DFT results

* dihafnium nitride (Hf2N) (space group No. 58): HISS density of states within about 0.2 eV of the Fermi level 0.293 states/eV per atom
* YIrAl (space group No. 189): HSE06 density of states within about 0.2 eV of the Fermi level 0.556 states/eV per atom
* FeCoNi2 (space group P4/mmm), -2% biaxial strain in the (001) plane: HISS (remark: doubtful: it relaxed to a cell whose proportions differ from the given one's by over 8%) density of states within about 0.2 eV of the Fermi level 0.310 states/eV per atom, spin polarisation near the Fermi level -53.96 %, largest spin moment on one atom 3.418 μB, energy relative to the unstrained cell 4.136 meV/atom, mean in-plane stress, positive in tension -3.262 GPa
* ScIr2Ga4 (space group R-3m): HSE06 density of states within about 0.2 eV of the Fermi level 0.355 states/eV per atom
* BaSrAl4 (space group Imm2): rev-vdW-DF2 density of states within about 0.2 eV of the Fermi level 0.170 states/eV per atom
* Au3InSb2 (space group No. 139), +5.4% shear strain between [100] and [001]: HSE06 density of states within about 0.2 eV of the Fermi level 0.318 states/eV per atom
* LaAuGa6 (space group No. 123), at 15 GPa: optB88-vdW density of states within about 0.2 eV of the Fermi level 0.255 states/eV per atom
* Ti2GaC (space group No. 160): HSE06 density of states within about 0.2 eV of the Fermi level 0.211 states/eV per atom, mean Fermi velocity 6.142 10⁵ m/s, shear modulus (Hill average) 122.0 GPa, Young's modulus (Hill average) 289.6 GPa, elastic constant C11 345.2 GPa, elastic constant C12 73.88 GPa
* Na2HgTe2 (space group No. 11): HSE06 density of states within about 0.2 eV of the Fermi level 0.186 states/eV per atom
* Mo4Rh3Pt (space group No. 35): PBEsol density of states within about 0.2 eV of the Fermi level 0.617 states/eV per atom, shear modulus (Hill average) 166.2 GPa, Young's modulus (Hill average) 420.7 GPa, Poisson's ratio (Hill average) 0.266, longitudinal speed of sound in a polycrystal 6.380 km/s, transverse speed of sound in a polycrystal 3.603 km/s
* HfNb5 (space group No. 12): PBEsol density of states within about 0.2 eV of the Fermi level 1.435 states/eV per atom, shear modulus (Hill average) 31.12 GPa, Young's modulus (Hill average) 87.83 GPa, Poisson's ratio (Hill average) 0.411, longitudinal speed of sound in a polycrystal 4.577 km/s, transverse speed of sound in a polycrystal 1.778 km/s
* Ba2SrRuO6 (space group No. 87): vdW-DF2 (remark: not the ground state) density of states within about 0.2 eV of the Fermi level 0.523 states/eV per atom, spin polarisation near the Fermi level 95.00 %, largest spin moment on one atom 1.208 μB
* Y4ZnGe3 (space group No. 123): PBEsol density of states within about 0.2 eV of the Fermi level 0.750 states/eV per atom, shear modulus (Hill average) 26.64 GPa, Young's modulus (Hill average) 71.31 GPa, elastic constant C11 106.6 GPa, elastic constant C12 42.94 GPa, elastic constant C13 64.19 GPa
* Ru2Si (space group Fm-3m): HISS density of states within about 0.2 eV of the Fermi level 0.772 states/eV per atom, mean Fermi velocity 6.292 10⁵ m/s
* YMnSi (space group No. 129): LDA density of states within about 0.2 eV of the Fermi level 0.883 states/eV per atom, spin polarisation near the Fermi level -31.13 %, largest spin moment on one atom 1.902 μB
* Heusler TiNi2Ga (space group No. 225): LDA density of states within about 0.2 eV of the Fermi level 0.812 states/eV per atom, mean Fermi velocity 2.781 10⁵ m/s
* Nb2Ti2C3 (space group R3m): r2SCAN density of states within about 0.2 eV of the Fermi level 0.435 states/eV per atom
* Sc2IrZn (space group No. 225): PBEsol density of states within about 0.2 eV of the Fermi level 0.553 states/eV per atom, mean Fermi velocity 5.117 10⁵ m/s, Drude plasma energy (mean over directions) 4.859 eV, resistivity times mean free path, ρλ (mean over directions) 11.17 10⁻¹⁶ Ω m²
* YbPdAu4 (space group F-43m): PBEsol (remark: doubtful: two programs disagree under PBEsol) density of states within about 0.2 eV of the Fermi level 2.479 states/eV per atom
* iridium monoboride (IrB) (space group No. 194): optB88-vdW density of states within about 0.2 eV of the Fermi level 0.147 states/eV per atom
* BaAu2P4 (space group I4/mmm): PBEsol density of states within about 0.2 eV of the Fermi level 0.388 states/eV per atom, shear modulus (Hill average) 12.79 GPa, Young's modulus (Hill average) 36.55 GPa, Poisson's ratio (Hill average) 0.429
* GeSiCSn (space group No. 160): r2SCAN+SOC density of states within about 0.2 eV of the Fermi level 0.024 states/eV per atom
* Mo3Rh (space group Pm-3n): LDA density of states within about 0.2 eV of the Fermi level 1.300 states/eV per atom
* Y3Ag2Ga (space group No. 123): LDA density of states within about 0.2 eV of the Fermi level 0.701 states/eV per atom
* PtIrAl2 (space group I-4m2): PBEsol density of states within about 0.2 eV of the Fermi level 0.446 states/eV per atom, mean Fermi velocity 5.155 10⁵ m/s, shear modulus (Hill average) 37.41 GPa, Young's modulus (Hill average) 106.1 GPa, elastic constant C11 270.8 GPa, elastic constant C12 241.4 GPa
* Au2Cd3 (space group No. 164): optB88-vdW density of states within about 0.2 eV of the Fermi level 0.338 states/eV per atom, shear modulus (Hill average) 20.28 GPa, Young's modulus (Hill average) 56.24 GPa, elastic constant C11 106.4 GPa, elastic constant C12 72.77 GPa, elastic constant C13 60.47 GPa
* ReFeNi (space group No. 156): HLE17 (remark: not the ground state) density of states within about 0.2 eV of the Fermi level 1.246 states/eV per atom, mean Fermi velocity 3.057 10⁵ m/s, spin polarisation near the Fermi level -35.87 %, largest spin moment on one atom 2.752 μB
* SrBaBr2 (space group No. 166): r2SCAN density of states within about 0.2 eV of the Fermi level 0.561 states/eV per atom, mean Fermi velocity 2.360 10⁵ m/s
* TaNbWRu (space group No. 99): r2SCAN density of states within about 0.2 eV of the Fermi level 0.391 states/eV per atom, mean Fermi velocity 4.083 10⁵ m/s, Drude plasma energy (mean over directions) 4.129 eV, Drude plasma energy (in the basal plane) 4.240 eV, Drude plasma energy (along c) 3.899 eV, resistivity times mean free path, ρλ (mean over directions) 17.17 10⁻¹⁶ Ω m²
* C15 NbCr2 (space group No. 227), +0.8% uniaxial strain along [001]: PBEsol density of states within about 0.2 eV of the Fermi level 1.161 states/eV per atom, energy relative to the unstrained cell 0.446 meV/atom, uniaxial stress, positive in tension 1.355 GPa
* BaMgAg2 (space group No. 166): r2SCAN density of states within about 0.2 eV of the Fermi level 0.518 states/eV per atom, mean Fermi velocity 6.298 10⁵ m/s, Drude plasma energy (mean over directions) 4.945 eV, Drude plasma energy (in the basal plane) 5.562 eV, Drude plasma energy (along c) 3.391 eV, resistivity times mean free path, ρλ (mean over directions) 15.56 10⁻¹⁶ Ω m²
* Sc2CoIn (space group No. 123): r2SCAN+SOC density of states within about 0.2 eV of the Fermi level 0.430 states/eV per atom, largest spin moment on one atom 1.541 μB, largest orbital moment on one atom, in size 0.046 μB